SiCl₄ adsorbed on the Si-terminated (111) face of NiSi₂ after preadsorption of 3.5 CH₃ species per nm², supercell area of 1.15 nm² by rev-vdW-DF2 -> Cl–Si bond distance in the adsorbate 2.04 Å
SiHCl3 adsorbed on Ru/Si-terminated CsCl-type RuSi(110) precovered with 14.4 Si per nm², 0.97 nm² cell by rev-vdW-DF2 -> Cl–Si bond distance in the adsorbate 2.05 Å, Si–H bond distance in the adsorbate 1.48 Å
SiHCl₃ on the Co/Si-terminated CoSi(100) surface at an initial Si adatom coverage of 13.7 nm⁻², supercell area of 1.17 nm² by rev-vdW-DF2 -> Cl–Si bond distance in the adsorbate 2.05 Å, Si–H bond distance in the adsorbate 1.48 Å